Calculated properties

Formula; Space group; System; Method; Remark; Highest phonon wavenumber at q = 0 (without LO–TO splitting) [cm^-1]
AgBSe2; #9; P = 2 GPa; HSE; without LO-TO splitting; 835